hexagonal BN, B-on-N antisite defect next to a N-on-B antisite defect, at the measured lattice, charge +1, spin 1/2, about Cs symmetry, nucleus: N with 3 B at 1.44 to 1.50 Å, 2.65 Å from the atom with the most spin / hybrid DFT (HSE06) / smallest-magnitude principal value of the ¹⁴N hyperfine tensor -0.20 MHz / ¹⁴N A-tensor eigenvalue of intermediate magnitude -0.52 MHz / largest-magnitude principal value of the ¹⁴N hyperfine tensor 7.28 MHz / core-polarization correction to the ¹⁴N Fermi-contact hyperfine coupling -2.65 MHz
w-AlN, Ge-on-Al substitution next to interstitial H, charge -1, spin 1/2, about Cs symmetry, nucleus: N with 3 Al at 1.84 Å, 2.3 Å from the atom with the most spin / hybrid DFT (HSE06) (remark: this charge is never the stable one) / smallest-magnitude principal value of the ¹⁴N hyperfine tensor 66.8 MHz / ¹⁴N A-tensor eigenvalue of intermediate magnitude 66.8 MHz / largest-magnitude principal value of the ¹⁴N hyperfine tensor 88.7 MHz / core-polarization correction to the ¹⁴N Fermi-contact hyperfine coupling -6.12 MHz
Si2N2O (Cmc21, no. 36), Al-on-Si substitution next to a P-on-Si substitution, charge +1, spin 1/2, about C1 symmetry, nucleus: N with 2 Si at 1.69 to 1.71 Å and 1 Al at 1.80 Å, 2.88 Å from the atom with the most spin / hybrid DFT (HSE06) / smallest-magnitude principal value of the ¹⁴N hyperfine tensor 2.29 MHz / ¹⁴N A-tensor eigenvalue of intermediate magnitude 2.44 MHz / largest-magnitude principal value of the ¹⁴N hyperfine tensor 12.7 MHz / core-polarization correction to the ¹⁴N Fermi-contact hyperfine coupling -3.31 MHz
C (Fd-3m), Mg on C's site next to N on C's site, charge +1, spin 1, about C3v symmetry, nucleus: N with 3 C at 1.49 Å and 1 Mg at 1.80 Å, part of the defect, 3.02 Å from the atom with the most spin / hybrid DFT (HSE06) / smallest-magnitude principal value of the ¹⁴N hyperfine tensor -1.73 MHz / ¹⁴N A-tensor eigenvalue of intermediate magnitude -1.73 MHz / largest-magnitude principal value of the ¹⁴N hyperfine tensor -1.78 MHz / core-polarization correction to the ¹⁴N Fermi-contact hyperfine coupling -0.03 MHz
zincite (ZnO), Li-on-Zn substitution next to a N-on-O substitution, charge -1, spin 1/2, about C3v symmetry, nucleus: N with 3 Zn at 1.92 to 1.93 Å and 1 Li at 2.32 Å, part of the defect and with the most spin / hybrid DFT (HSE06) / smallest-magnitude principal value of the ¹⁴N hyperfine tensor -10.7 MHz / ¹⁴N A-tensor eigenvalue of intermediate magnitude -10.7 MHz / largest-magnitude principal value of the ¹⁴N hyperfine tensor 103 MHz / core-polarization correction to the ¹⁴N Fermi-contact hyperfine coupling -38.5 MHz